Computed values

Within a mean-field microkinetic model on rev-vdW-DF2 (worse than guessing on published processes), thermal atomic layer deposition of ruthenium on Ru(0001) from the Ru(C₆H₆)(tmm) precursor and NH₃ co-reactant (doses: 10 Pa for 2 s then 100 Pa for 10 s, with 5 s purges, tmm: trimethylenemethane) (remark: this model missed its lab check; the model has no sink for the precursor's carbon, so any that stays limits growth; self-limited growth, with solid C favoured) is found to have a net Ru growth per cycle (400 °C) of 1.8 atoms/nm².